Computed values

## gas-phase EI fragmentation pathway MoCl4(OH) + e⁻ → MoCl3(OH) + Cl⁺ + 2e⁻
B2GP-PLYP-D3(BJ)//ωB97X-D3(BJ) results
remark: not checked against measurements
thermodynamic energy threshold E_thr at 0 K: 15.24 eV

## cod adsorbed on Cu(111), cod: 1,5-cyclooctadiene
rev-vdW-DF2 results
remark: this method missed its lab check on binding energies
harmonic free energy of adsorption at 10 Pa and 200 °C: 0.51 eV
harmonic free energy of adsorption at 10 Pa and 300 °C: 0.76 eV
harmonic free energy of adsorption at 10 Pa and 400 °C: 1.00 eV

## wurtzite ZnO containing 50 at.% magnesium relative to total cations, (0001) film at +2% biaxial strain, one quasi-random Zn24Mg24O48 cell, lowest unconstrained path found for polarization reversal in 48 formula units
HSE06 on r2SCAN+rVV10 geometries results
calculated E_g (at the transition state): 3.71 eV

## CdF2(111), reaction Cd* + F* + Al(CH3)3(g) → Cd(CH3)* + AlF(CH3)2(g) at a top Cd atom (originally bonded to 7 F), 1.50 nm² cell
HSE06-D3(BJ)//r2SCAN+rVV10 results
remark: not checked against measurements; a state may be metastable
reaction energy of the ligand's uptake: -0.13 eV

## gas-phase dissociative ionization e⁻ + B(vinyl)3 → B(vinyl)2⁺ + C2H3 + 2 e⁻
CCSD(T)//ωB97X-D3(BJ) results
remark: not checked against measurements
thermodynamic energy threshold E_thr at 0 K: 10.94 eV

## non-crystalline In–Ga–Zn oxide with [In]:[Ga]:[Zn] = 1:2:1, Ga atom (bonded to 4 O; 3.77 Å from the defect) at an O vacancy (charge +2; the missing O was bonded to 2 Ga and 1 Zn; nearest metals Zn at 2.2 Å, Ga at 2.3 Å, Ga at 2.3 Å, Ga at 3.0 Å and Ga at 3.2 Å)
LAK on r2SCAN geometries results
remark: such values missed their lab check; a learned potential made the glass; the sign means little, as η is near 1
⁷¹Ga quadrupolar coupling constant C_Q: 7.3 MHz

## isolated neutral Sc–I atom pair, lowest electronic state found, classical scattering by the repulsive part of the potential, by centre-of-mass energy
scalar-relativistic CCSD(T) results
remark: not checked against measurements
diffusion cross section at 100 eV: 5.02 Å²
diffusion cross section at 300 eV: 2.98 Å²
diffusion cross section at 1000 eV: 1.48 Å²

## C in Fd-3m, N_C-Va_C, charge -1, spin 1, about C3v symmetry, nucleus: C with 4 C at 1.49 to 1.55 Å, 1.49 Å from the atom with the most spin, mean of 3 alike
r2SCAN on HSE06 geometries results
remark: in a test radical the isotropic part was over 25% off the all-electron value
carbon-13 contact hyperfine coupling: -10.6 MHz
dipolar ¹³C hyperfine coupling constant T (A∥ = a_iso + 2T): 0.67 MHz

## the gas-phase dissociative electron attachment e⁻ + SiF2(NHtBu) → SiF2 + NHtBu⁻
PBE0-D3(BJ)//ωB97X-D3(BJ) results
remark: not checked against measurements
thermodynamic energy threshold E_thr at 0 K: 1.82 eV

## CC(C)CHCHCC(ads) → CCHCHC(C)C(ads) + C(ads) on Ru(10-15)
harmonic transition-state theory on RPBE//rev-vdW-DF2 results
log10 k_fwd (s⁻¹) at 200 °C: -2.2
log10 k_fwd (s⁻¹) at 300 °C: 0.5
log10 k_fwd (s⁻¹) at 400 °C: 2.4
log10 of the site-normalized backward rate constant in s⁻¹ at unit coverages, 300 °C: 2.6

## diamond cubic Si in Fd-3m, interstitial Cl, charge +1, no free-carrier scattering
r2SCAN + T-matrix and Boltzmann transport results
remark: this method missed its lab check on dopants that give free carriers; rough, as an atom is too loosely held to be harmonic
k_L (300 K, defect conc. 1e17 cm⁻³): 165 W/m·K
κ_lat(300 K) at a defect concentration of 1×10¹⁸ cm⁻³: 163 W/m·K
phononic thermal conductivity at 300 K with 1 × 10¹⁹ defects per cubic centimetre: 148 W/m·K
300 K lattice thermal conductivity at a defect density of 1E20 cm-3: 96.7 W/m·K
phonon thermal conductivity at 300 K and a defect density of 1 × 10²¹ cm⁻³: 39.6 W/m·K

## iridium silicide (IrSi) in Pnma, [100](010) slip, between atomic planes 1.63 Å apart, axes b < a < c
LDA on r2SCAN geometries results
remark: not checked against measurements
unstable stacking fault energy γ_usf with relaxation only normal to the slip plane: 1758 mJ/m²

## α-quartz SiO2, F_O-F_O, in its lowest form at each charge
r2SCAN results
remark: the pair may not be bound; not checked against measurements
minimum eigenvalue of the elastic dipole tensor P(q = -2), electron chemical potential at the VBM (positive for a defect that expands the host): -8.5 eV
middle of the three eigenvalues of the elastic dipole P, charge state q = -2, Fermi level pinned at the VBM, P > 0 for expansion: -0.7 eV
elastic dipole tensor, max. principal value (q = -2, E_F at VBM, > 0 for expansion): 8.6 eV

## cyclo[CCH2CH2CHCHCH2CH2CH]_ad + O_ad → cyclo[CCH2CH2CHCCH2CH2CH]_ad + OH_ad on the (111) surface of Ir
rev-vdW-DF2 results
C-H separation at the saddle point for the dissociating bond: 1.29 Å
H–O distance in the transition state, forming bond: 1.32 Å
magnitude of the TS imaginary frequency with the slab atoms held fixed: 1226 cm⁻¹
net Bader charge on the adsorbate in the activated complex: -0.78 e
zero-point vibrational energy correction to the forward reaction barrier: -0.17 eV

## the gas-phase reaction GeCl2(py) → GeCl2 + pyridine, py: pyridine
ωB97M-V//PBE0-D3(BJ) results
remark: not checked against measurements
bond strength as the dissociation enthalpy at T = 298 K: 94.1 kJ/mol
reaction Gibbs free energy at 298 K and 1 bar: 46 kJ/mol
reaction Gibbs free energy at 500 K and 1 bar: 12 kJ/mol
reaction Gibbs free energy at 700 K and 1 bar: -21 kJ/mol

## gallium arsenide (GaAs), H_i center, charge -1, no free-carrier scattering, 1e20 defects/cm³
PBEsol (partly with r2SCAN force constants) + T-matrix and Boltzmann transport results
remark: the same calculation in r2SCAN missed its lab check on dopants that give free carriers; the defect's scattering is probably a little low; from a small supercell, whose images affect the defect strongly
lattice thermal conductivity (T = 300 K, boundary mean free path Λ_b = 20 nm): 4.83 W/m·K
lattice thermal conductivity (T = 300 K, boundary mean free path Λ_b = 100 nm): 8.60 W/m·K
lattice thermal conductivity (T = 300 K, boundary mean free path Λ_b = 1000 nm): 13.7 W/m·K

## the reaction vtms* → Si(CH3)3* + CH2CH* on Al-terminated θ-CuAl2(001), vtms: vinyltrimethylsilane, SiC5H12
harmonic transition-state theory on rev-vdW-DF2 results
remark: this method missed its lab check on barriers
log10 k_fwd (s⁻¹) at 200 °C: 0.1
log10 k_fwd (s⁻¹) at 300 °C: 2.2
log10 k_fwd (s⁻¹) at 400 °C: 3.7
log10 of the site-normalized backward rate constant in s⁻¹ at unit coverages, 300 °C: 1.4
log₁₀ of the surface reaction probability per collision from the gas phase at 300 °C: -3.2

## single W adatom on clean AlN(10-10)
PBEsol results
remark: the same calculation in r2SCAN+rVV10 missed its lab check on barriers; assumes that the spin changes freely along the path
activation energy for adatom hopping along the easiest direction: 0.689 eV
adatom migration barrier for hopping in the second most favourable direction: 2.760 eV

## LiF(100), reaction Li* + F* + SiCl4(g) → LiCl* + SiFCl3(g) at a top Li atom (originally bonded to 5 F), 1.18 nm² cell
rev-vdW-DF2//r2SCAN+rVV10 results
remark: not checked against measurements
reaction energy of the ligand's uptake: -0.11 eV

## otherwise H-passivated Ge(001)-(2×1) surface, band of the umbrella of GeH3 bonded to Ge (one mode per cell) at the reacting site before the step GeH3* → GeH* + H2(g) (at the two atoms of one dimer (Ge-GeH3 and Ge-H)), 2.6 nm² cell
rev-vdW-DF2 results
remark: not checked against measurements
absolute IR intensity A per cell (E-field perpendicular to the surface): 100 km/mol

## Ni in place of one Ta atom 1.3 Å below the Al-terminated Al3Ta(110) surface
r2SCAN+rVV10 on rescaled rev-vdW-DF2 geometries results
remark: the same calculation in rev-vdW-DF2 missed its lab check on pure metals
substitutional defect formation energy E_f (μ_Ni from ferromagnetic bulk Ni, μ_Ta from bulk Ta): 1.32 eV
segregation energy relative to the equivalent site 4.0 Å below the surface (negative if this site is favored): 0.14 eV

## B- and P-doped silica glass with B:P:Si = 3:2:14 (simulated as Si28B6P4O75), one CO molecule, at one cell's bottleneck, centred 1.85 Å from the nearest atom of the undisturbed glass, closest contact C to O 2.43 Å, at the transition state
r2SCAN+rVV10 results
remark: the glass is a bond-switching model; what the saddle joins is unconfirmed; the top is approximate, as no saddle converged
overall charge on the molecule by Bader partitioning: -0.05 e
bond length of the molecule: 1.141 Å
maximum host-atom displacement: 0.71 Å
strain energy stored in the glass: 0.68 eV

## titanium nitride (TiN) in Fm-3m, step edge parallel to [011] between (100) terraces, unreconstructed, one layer high, from the vicinal (3 -1 1) surface with terraces 4.5 Å wide, lowest-energy edge termination in PBEsol at midway chemical potentials, whose least coordinated atom is N with 3 neighbours, with 0.5 more N atoms per period than the crystal and its terraces would have
PBEsol results
E_step(unrelaxed) − E_step(relaxed) per step period: 654 meV
number of missing neighbors within 2.53 Å per step period, in excess of those of the terraces: 2
unit cell length along the step edge: 2.98 Å
height of the surface step: 2.11 Å

## tetragonal rutile SnO2, F_O-Va_Sn, in its lowest form at each charge
r2SCAN results
remark: not checked against measurements
minimum eigenvalue of the elastic dipole tensor P(q = -3), electron chemical potential at the VBM (positive for a defect that expands the host): 6.5 eV
middle of the three eigenvalues of the elastic dipole P, charge state q = -3, Fermi level pinned at the VBM, P > 0 for expansion: 10.1 eV
elastic dipole tensor, max. principal value (q = -3, E_F at VBM, > 0 for expansion): 13.3 eV

## gas-phase reaction Al(N(CH3)2)2(hfac) → Al(N(CH3)2)2 + hfac, hfac: hexafluoroacetylacetonate
a collision-limit estimate on CCSD(T)//PBE0-D3(BJ) with Lindemann falloff results
remark: not checked against measurements
decadic logarithm of the maximum rate coefficient in s⁻¹ at 300 °C in 100 Pa of N2: -30.0

## β-Si3N4(0001) surface terminated with 6.0 NH2 and 6.0 NH per nm², band of the bend of NH bonded to two Si (2 modes per cell) at the reacting site before the step N-H* + SiH2I2 → N-SiH2I* + HI, 1.5 nm² cell
r2SCAN+rVV10 results
remark: such values missed their lab check in r2SCAN+rVV10
intensity-weighted ⟨ν̃_harm⟩: 1210 cm⁻¹
harmonic band position after H → D exchange: 1015 cm⁻¹

## SiCl adsorbed on Rh(211) with an Si precoverage of 23.4 nm⁻², 1.07 nm² cell
rev-vdW-DF2 results
remark: the surface itself rearranges; the layer rearranges into a lower form than its reference; an adsorbed state may be short-lived
Bader net charge Q_ads: -0.01 e
change in surface work function after adsorption: 0.17 eV
maximum harmonic vibrational wavenumber of the adsorbate: 515 cm⁻¹

## adsorbed atomic F on Al-terminated Al3Ti(110)
detailed balance with unit sticking on optB88-vdW//rev-vdW-DF2 results
remark: the same calculation in rev-vdW-DF2 missed its lab check on binding energies
log₁₀ of the desorption rate coefficient in s⁻¹ at 200 °C: -42.5
log₁₀ of the desorption rate coefficient in s⁻¹ at 300 °C: -32.5
log₁₀ of the desorption rate coefficient in s⁻¹ at 400 °C: -25.5

## the gas-phase reaction TiCl3(NEtMe) → TiCl2(NEtMe) + Cl
PBE0-D3(BJ) results
bond strength as the dissociation enthalpy at T = 298 K: 399.2 kJ/mol
ΔS of reaction at T = 298 K and p = 1 bar: 145 J/(mol K)

## clean (-111) facet of m-HfO2, ligand transfer O* + NbCl5 → O-NbCl4* + Cl*, which hands Cl to a top Hf atom (originally bonded to 6 O), 1.31 nm² cell
rev-vdW-DF2//r2SCAN+rVV10 results
remark: not checked against measurements
E_ads of the reactant prior to reaction (more negative = stronger binding): -2.89 eV
reaction energy from the separated reactants to the product: -3.03 eV
minimum ΔE_rxn over the sites sampled (separated reactants → product): -3.22 eV

## In2O3 with an amorphous structure, In atom (bonded to 4 O; to 5 O without the defect; 2.36 Å from the defect) at an O vacancy holding one H (charge +1; as H on metal; the missing O was bonded to 4 In; nearest metals In at 2.2 Å, In at 2.2 Å, In at 2.4 Å, In at 2.6 Å and In at 3.6 Å)
HSE06 on r2SCAN geometries results
remark: such values missed their lab check, which had only other elements; a learned potential made the glass; includes a lasting rearrangement of the glass; the sign means little, as η is near 1
quadrupole coupling constant C_Q of ¹¹⁵In: 245 MHz

## tetragonal (P42/nmc) phase of ZrO2 doped with Er on 6.25% of cation sites, with 1.56% of the O sites vacant for charge compensation, stress-free, one quasi-random Zr30Er2O63 cell
LDA results
remark: not checked against measurements
average ion-clamped dielectric constant ε_∞: 5.52